{"compound": "Ba2FeZnN (barium iron zinc nitride)", "space_group": "P4/mmm", "method": "SCAN+rVV10", "remark": "not the ground state; doubtful", "V/N [Å³/atom]": 23}
{"compound": "rhombohedral boron nitride", "system": "+3% shear strain between [1-100] and [11-20]", "method": "r2SCAN+rVV10", "m_e* [m_e]": 0.48}
{"compound": "MgY2Ni4Si3", "space_group": "P-4m2", "method": "revTPSS", "calculated band gap E_g [eV]": 0.0}
{"compound": "K2TaAlO6 (potassium tantalum aluminum oxide)", "space_group": "Fm-3m", "system": "-3% uniaxial strain along [001]", "method": "hybrid DFT (HSE06)", "V/N [Å³/atom]": 12}
{"compound": "Li2Ba7Pb2P12O40", "space_group": "P-1", "method": "hybrid DFT (HSE06)", "formation energy per atom [eV atom⁻¹]": -2.6}
{"compound": "YSc3BN5", "space_group": "Imm2", "method": "hybrid DFT (HSE06)", "calculated band gap E_g [eV]": 0.8}
{"compound": "thortveitite-type scandium disilicate", "system": "at 2.5 GPa", "method": "HSE06+BSE", "binding energy E_bind of the lowest momentum-direct exciton [eV]": 1.142, "first bright exciton energy E_X [eV]": 5.916, "refractive index at λ = 589 nm from the Bethe–Salpeter equation": 1.877, "observed": "Sc2Si2O7 (C2/m) at ambient pressure: refractive index = 1.803 (at 589 nm, greatest principal value)"}
{"compound": "Cs3NbO8 (cesium niobium oxide)", "space_group": "I-42m", "system": "on the lattice of Rb3NbO8", "method": "DFT (PBEsol)", "remark": "doubtful", "hole effective mass m_h* harmonically averaged over directions [m_e]": 3.103}
{"compound": "TaFeTe2 (tantalum iron telluride)", "space_group": "P3m1", "system": "spins parallel", "method": "rVV10", "unit-cell edge length a [Å]": 4.107, "unit-cell parameter c [Å]": 6.820, "ρ [g/cm3]": 8.202, "mean nearest-neighbour distance [Å]": 2.570}
{"compound": "V6C3B", "space_group": "R3", "method": "SCAN", "remark": "doubtful: it includes the strain energy of another functional's geometry", "formation energy per atom [eV atom⁻¹]": -0.5}
{"compound": "ordered Ba0.5Ca0.5Ag2GeS4", "space_group": "P222", "method": "DFT (PBEsol)", "formation energy per atom [eV atom⁻¹]": -0.8}
{"compound": "CoPdS3 (cobalt palladium sulfide)", "space_group": "R3c", "method": "DFT (r2SCAN)", "V/N [Å³/atom]": 16}